With LAK, we obtain for TaNbAsP in Imm2 (+3% uniaxial strain along [100]) (remark: doubtful: the k-mesh, or the interpolation on it, may be too coarse) a density of states within about 0.2 eV of the Fermi level of 0.139 states/eV per atom. With DFT-PBEsol, we obtain for trigonal Cu3Co2Ni in P-3m1 a density of states within about 0.2 eV of the Fermi level of 1.001 states/eV per atom, a spin polarisation near the Fermi level of -68.35 % and a largest spin moment on one atom of 1.586 μB. Calculations on orthorhombic La2Pd2GaAs in Imm2 (using the La2Ni2GaAs cell parameters) with optB88-vdW yield a density of states within about 0.2 eV of the Fermi level of 0.529 states/eV per atom. With WC, we obtain for orthorhombic NbW3Mo2 in Amm2 (uniaxially strained by +0.75% along [010]) a density of states within about 0.2 eV of the Fermi level of 0.452 states/eV per atom.